Formula	Symmetry	System	Method	Result
AsCu3Te4	Pmn21, No. 31	substitutional Sb impurity at the As site, 1 in 4	DFT (r2SCAN)	energy of substitution -0.2 eV
NbW3Se7Te	P3m1	P substituting for Se (site 4 of 7), 1 in 21	rVV10	N(E) within ~0.4 eV of EF 0.304 states/eV per atom